| Formula | Space group | Theory | Remark | Decomposition energy for release of solid Sb [eV per Sb atom] |
|---|---|---|---|---|
| GaAl4Sb5 | Imm2 | r2SCAN meta-GGA | - | 0.45 |
| hexagonal ZnLiSb | - | r2SCAN meta-GGA | - | 0.54 |
| FeSbTe | P21/c | r2SCAN meta-GGA | the crystal is unstable | -0.24 |